Simulation summary

orthorhombic IBr (#63), on the lattice of ICl / optB88-vdW (remark: doubtful: it relaxed to a cell whose proportions differ from the given one's by over 8%; without LO-TO splitting) / top zone-centre optical mode 187 cm-1